Simulation summary

DFT-r2SCAN gives cinnabar-type HgSe (space group #152) a heat of formation of -0.26 eV/atom. Measurements on HgSe (sphalerite, F-43m) find a formation enthalpy of -58.6 kJ/mol.
r2SCAN+rVV10 predicts that the (100) surface of Bi23MoAs8Te23Se (space group P1) has an E_surf of 0.38 J/m2.
r2SCAN+rVV10 gives InBeMgCuTe4 (space group #82) a cell volume per atom of 28.6 A^3/atom.
DFT-r2SCAN gives InCdBaLiSe4 (space group #82) a net magnetic moment μ of 0.00 μB/atom.
r2SCAN+rVV10 gives a (010) slab of actinium silver sulfide Ac3AgS2 (space group #63) a workfunction of 1.75 eV.
DFT-r2SCAN gives Nb8Ba5TlKO26 (space group #8) a cell volume per atom of 15.7 A^3/atom.
DFT-r2SCAN gives a (111) slab of AuGaAl intermetallic (space group #216) an E_surf of 1.01 J/m2.
DFT-r2SCAN gives Mn8Ga2Al7Sn (space group P4/nmm) a density of 5.45 g/cc, a formation energy ΔE_cp relative to the most competing phases of 28 meV/atom, a cohesive energy of 3.58 eV/atom and a D(E_F) of 0.37 per eV per atom.